## arsenic-doped ZnTe with a dopant concentration of 10^20.47 cm⁻³, annealed at 450 °C after growth at 1000 °C, an anion share of 0.22 and a hydrogen partial pressure of 10^0 bar
r²SCAN results
base-10 logarithm of the hole concentration per cm³: 20.47
common logarithm of the solubility per cubic centimeter: 20.49
supersaturation expressed as a chemical potential difference: -0.0111 eV

## GaAs, doped with 10^18.45 cm⁻³ Be, grown at 660 °C with anion share 0.52
HSE (33% exact exchange) defect energies in mass action results
base-10 logarithm of the hole concentration per cm³: 18.45
log10 of the compensating charge density in cm⁻³: 12.1
supersaturation expressed as a chemical potential difference: -0.490 eV

## monoclinic Pb₃O₂I₂ in C2/m
DD-r²SCANH with spin-orbit coupling results
E_g^dir − E_g (DD-r2SCANH): 0.12 eV

## Cu: the Cu(111) surface with 2 C and 3 O added, structure 95de7a
PBEsol results
net change in energy since the start: -1.11 eV

## triclinic YbZn₂₆OS₂₆ in P1
r2SCAN results
mass density: 4.29 g cm⁻³
E_compound − E_competing phases: 33 meV/atom
cohesive energy: 3.26 eV/atom

## Cu4TiSe4 in P-43m
DD-r²SCANH with spin-orbit coupling results
E_g^dir − E_g (DD-r2SCANH): 0.11 eV

## tetragonal lithium silver oxide (LiAgO₂) in I4₁22
r²SCAN+rVV10 results
total magnetic moment per atom: 0.0 μ_B/atom

## 4H-SiC, doped with 10^18.3 cm⁻³ Al, grown at 1350 °C with anion share 1 and 10^−1 bar of hydrogen
r²SCAN results
remark: hydrogen from H2 or its compound with the anion, whichever gives it the lower chemical potential
base-10 logarithm of the hole concentration per cm³: 17.67
acceptor level above the valence band maximum: 0.160 eV
common logarithm of the solubility per cubic centimeter: 19.67
supersaturation expressed as a chemical potential difference: -0.840 eV